Simulation summary

compound  symmetry  system  method  remark  result
hydrolysis in liquid water of the Si–C linkage of a SiF3-CH3 cluster representing a low-dielectric-constant organosilicate  -  4 additional explicit water molecules, pure water, associative mechanism  ωB97M-V/C-PCM//B3LYP-D4  this method missed its lab check  ΔG of the product complex vs. separated reactants (25 °C) -46.7 kJ mol⁻¹
α-quartz SiO2  -  Si self-interstitial, global-minimum configuration found for each charge state  DD-r²SCAN  a doubtful state; the supercell may bias an open shell's anisotropy; depends on the cell's size; not checked against measurements  lowest eigenvalue of the elastic dipole tensor in charge state +1, with the Fermi level at the VBM (positive for lattice expansion) -3.3 eV; intermediate principal value of the elastic dipole tensor (positive = expansive) for charge state +1, Fermi level at the VBM 10.3 eV; highest principal component of the elastic dipole tensor, P_max (charge state +1, Fermi level at the valence band maximum, positive for expansion of the host) 19.9 eV
hexagonal La2O3  -  Ti substituting for La  r²SCAN  this charge state isn't settled  d_min(Ti–O), q = -1 1.94 Å; off-center distance of the Ti dopant, charge state -1 0.91 Å
gas-phase ion-pair formation e⁻ + MoMeCl → MoCl⁺ + CH3⁻ + e⁻  -  -  PBE0-D3(BJ)//ωB97X-D3(BJ)  not checked against measurements  thermochemical threshold at 0 K 10.51 eV
CH3NH(ads) → CH3(ads) + NH(ads) on Ru(0001)  -  -  optB88-vdW//rev-vdW-DF2  the same calculation in rev-vdW-DF2 missed its lab check  forward activation barrier from the adsorbed reactant 1.31 eV
H-terminated Si(001)-(2×1) with one subsurface P atom directly below the reaction site  -  reaction Si2H6(g) + H* → SiH3* + SiH4(g) (exchange with a surface group; the molecule's Si atom gives one of its own H atoms to the leaving group, and takes the surface's) at a surface Si atom, lateral cell area of 2.36 nm²  r²SCAN+rVV10  not checked against measurements  E_ads before reaction (negative = bound) -0.33 eV; reaction energy ΔE, separated reactants → separated products -0.27 eV; reaction energy from separated reactants to adsorbed products, before desorption -0.43 eV; desorption energy of the gaseous product 0.16 eV
SiH3(NiPr2) adsorbed on β-Si3N4(0001) carrying 6.0 F atoms and 6.0 NH groups per square nanometre  -  intact molecule, surface coverage 0.67 nm^-2  r²SCAN+rVV10  -  minimum nonbonded H(ads)···H(surf) distance 2.05 Å
one indium atom on an unsupported 1T-phase ZrS2 monolayer with one sulfur vacancy on the upper side  -  -  RPBE on r²SCAN+rVV10 geometries  the same calculation in r2SCAN+rVV10 missed its lab check; a site away from the opening is lower  binding energy at the most stable site, relative to the free atom (positive = bound) 1.68 eV; ΔE at the most stable site, relative to an adatom on the defect-free sheet 0.32 eV
model of the nitrided Si(110)–SiO2 interface  -  Si atom (bonded to 4 O at 1.61 to 1.63 Å; 1.4 Å into the amorphous SiO2 from the interface) in a stack  HSE06 ΔSCF  atoms' shifts narrowly missed their lab check; one small model of the interface; the frozen core made Si's shifts 12% too large in test molecules; includes this model's interface dipole  Si 2p CLS vs. mean BE inside the Si 3.73 eV
single Pt adatom on monolayer WSe2  -  no reaction with the surface  PBEsol  the same calculation in r2SCAN+rVV10 missed its lab check; the program warned about an electronic state  energy released on adsorbing a free atom from vacuum (positive if exothermic) 3.18 eV
alpha-Al2O3  R-3c  C substituting for Al paired with Zn substituting for Al, charge +2, C1 symmetry, local vibrational mode: the 3rd highest of 3, mostly of atoms other than the defect's C  r²SCAN  its lab check passed, but had no case like this  harmonic frequency 1051 1/cm
rutile TiO2 with 1 Sn for Ti in 8 formula units  -  (101) film clamped to the lattice of IrO2, space group P-1, the ideal rutile cell's axes, single domain at 0 K and fixed strain  r²SCAN+rVV10 with PBEsol's Born charges and ε∞  this method missed its lab check; for one orientation of the dopants; undoped rutile TiO2 comes out much too soft  large-signal εr (E ⊥ film plane, ±1 MV/cm) 201; P(1 MV/cm) − P(0) along the film normal 17.74 μC/cm²; out-of-plane energy storage density at 1 MV/cm 6.66 J/cm³
HF* + * → F* + H* on Si-terminated tetragonal WSi2(112), with * a surface site  -  -  rev-vdW-DF2  this method missed its lab check  forward activation barrier from the adsorbed reactant 0.34 eV; ETS − E(gas-phase reactant) 0.08 eV
free-standing rutile (P42/mnm) SnO2(100) slab with 6 cation layers  -  ε∥ = +2% (biaxial), no surface passivation  r²SCAN+rVV10  not checked against measurements; the k-mesh can miss a band edge  ionization energy averaged over both surfaces 8.32 eV; mean of the top- and bottom-surface EAs 6.46 eV; calculated energy band gap (counting any surface states) 1.85 eV
Ir  Fm-3m  free-standing 1.73 nm thick (100) film, 9 atomic layers, 300 K, current along [001]  r²SCAN  not checked against measurements  ballistic conductance per unit width G/W 36.5 G₀/nm; Sharvin conductance per unit area 1.63 ×10¹⁵ S/m²; per-area ballistic conductance ratio (G/A)/(G/A)_bulk 0.806; conductivity ratio σ/σ_bulk assuming equal, constant relaxation times 0.659
InGaZnO4 in the amorphous phase  -  In atom (bonded to 5 O and 1 H; to 6 O without the defect; 2.16 Å from the defect) at an O vacancy holding one H (charge +1; as H on metal; the missing O was bonded to 1 In, 1 Ga and 1 Zn; nearest metals Zn at 1.9 Å, Ga at 2.0 Å, In at 2.2 Å, Ga at 2.6 Å and Ga at 2.9 Å)  HSE06 on r²SCAN geometries  such values missed their lab check, which had only other elements; a learned potential made the glass  indium-115 quadrupolar coupling C_Q 317 MHz